Simulation summary

Task: estimate the hybrid DFT (HSE06) result for Ca2NCl (P63/mmc).
Answer: calculated band gap 3.7 eV

Q: What does hybrid DFT (HSE06) give for the (11-20) facet of SrCaAu2Zn2 (P-3m1, #164) (6.8 Å thick)?
A: The calculated band gap is 0.0 eV.

Q: What does hybrid DFT (HSE06) give for the (100) facet of CaY2As2 (P4/mbm, #127) (3.9 Å thick)?
A: The calculated band gap is 0.0 eV.

Q: What does DFT (LDA) give for the (100) surface of Zr4Zn2S (C2/m) (8.9 Å film)?
A: The calculated band gap is 0.0 eV.

Q: What does hybrid DFT (HSE06) give for the (001) facet of Ga4SiO8 (C2/m, #12) (7.5 Å thick)?
A: The calculated band gap is 2.7 eV.

Q: What does HSE12 give for the (100) surface of FrAgS (Cmcm) (10.7 Å film)?
A: The calculated band gap is 2.9 eV.

Task: estimate the B3PW91 result for MgAcGeI (C2/m).
Answer: calculated band gap 1.8 eV

Q: What does mBEEF give for the (001) facet of CdGeO3 (cadmium metagermanate) (C2/c, #15) (7.9 Å thick)?
A: The calculated band gap is 1.5 eV.

Q: What does r2SCAN+D3(BJ) give for the (110) facet of ZrAuGa (Pnma, #62) (6.9 Å thick)?
A: The calculated band gap is 0.0 eV.

Q: What does DFT (PBEsol) give for Ta4Mo2ZnGa3 (Amm2)?
A: The calculated band gap is 0.0 eV.

Task: estimate the HSE12+SOC result for the (010) facet of CsPdBr3 (C2/m, #12) (16.1 Å thick).
Answer: calculated band gap 3.2 eV

Q: What does DFT (r2SCAN) give for the (010) surface of Rb2PdO2 (Cmc21) (16.8 Å film)?
A: The calculated band gap is 0.5 eV.

Task: estimate the HSE12 result for NbMnNiAl (F-43m).
Answer: calculated band gap 0.0 eV

Q: What does hybrid DFT (HSE06) give for the (11-20) facet of ZnAlPS (R3m, #160) (5.7 Å thick)?
A: The calculated band gap is 1.9 eV.

Q: What does DFT (r2SCAN) give for Al4Se5S (Cm)?
A: The calculated band gap is 2.4 eV.

Task: estimate the hybrid DFT (HSE06) result for the (010) facet of Cu2CdGeS3Te (Cm, #8) (4.0 Å thick).
Answer: calculated band gap 2.4 eV

Q: What does DFT (r2SCAN) give for Rh2B (Pnma, #62)?
A: The calculated band gap is 0.0 eV.

Task: estimate the HSE06+D3(BJ) result for Ga2PbBr6 (R3).
Answer: calculated band gap 3.4 eV

Q: What does DFT (r2SCAN) give for VRh2 (Fmmm, #69)?
A: The calculated band gap is 0.0 eV.

Q: What does DFT (LDA) give for ScSb3Se4Te2 (Cm, #8)?
A: The calculated band gap is 0.6 eV.

Task: estimate the r2SCAN+D3(BJ) result for the (010) facet of InGa3AlSb5 (Cm, #8) (4.4 Å thick).
Answer: calculated band gap 1.3 eV

Q: What does hybrid DFT (HSE06) give for the (10-11) facet of BaMg2P2O8 (P-3, #147) (12.0 Å thick)?
A: The calculated band gap is 5.9 eV.

Task: estimate the optB88-vdW result for RuS (P4/nmm).
Answer: calculated band gap 0.0 eV

Task: estimate the HISS result for a (001) film of WCr (about 12 Å thick, with Mo for the outermost W).
Answer: calculated band gap 0.0 eV

Q: What does hybrid DFT (HSE06) give for the (010) facet of Ba3Au3Ag2 (Cmcm, #63) (11.6 Å thick)?
A: The calculated band gap is 0.0 eV.

Task: estimate the PBE0-1/3 result for Cu2SbPS6 (Cm, #8).
Answer: calculated band gap 2.9 eV

Task: estimate the DFT (LDA) result for PbSn3S4 (Pm, #6).
Answer: calculated band gap 0.4 eV

Task: estimate the HSEsol result for the (110) surface of RuPdGa2 (P4/mmm) (4.3 Å film).
Answer: calculated band gap 0.0 eV

Task: estimate the SCAN0 result for ZnTaNbN4 (Imma).
Answer: calculated band gap 1.7 eV

Task: estimate the vdW-DF2 result for the (010) facet of ZrRhGe (Pnma, #62) (4.0 Å thick).
Answer: calculated band gap 0.0 eV

Task: estimate the HISS result for the (100) facet of In3Sn (I4/mmm, #139) (7.0 Å thick).
Answer: calculated band gap 0.0 eV

Q: What does HSE12s give for MgAuBiTe3 (P21/m, #11)?
A: The calculated band gap is 0.0 eV.